Computed values

Task: estimate the r2SCAN result for Sb(TeO3)Cl [No. 155].
Answer: heat of formation -1.1 eV per atom

Q: What does r2SCAN+rVV10 give for BiIr2O7 [No. 29]?
A: The heat of formation is -0.9 eV per atom.

Experiment gives BaSi2 (Pnma) a formation enthalpy of -36.6 kcal/mol, or -0.529 eV/atom (298 K).
Q: What does r2SCAN+rVV10 give for orthorhombic barium disilicide?
A: The heat of formation is -0.5 eV per atom.

Q: What does r2SCAN give for HfFe2Si2 [No. 57]?
A: The heat of formation is -0.5 eV per atom.

Q: What does r2SCAN+rVV10 give for Si2O3NH [No. 166]?
A: The heat of formation is -2.2 eV per atom.

Task: estimate the r2SCAN result for Fe2Al3Si [Fd-3m].
Answer: heat of formation -0.3 eV per atom

Q: What does r2SCAN give for Cs2NiAs2 [P21/c]?
A: The heat of formation is -0.3 eV per atom.

When Te (amorphous) is measured, the formation enthalpy is 2.7 kcal/mol (298 K).
Q: What does r2SCAN+rVV10 give for trigonal tellurium [No. 152]?
A: The heat of formation is 0.0 eV per atom.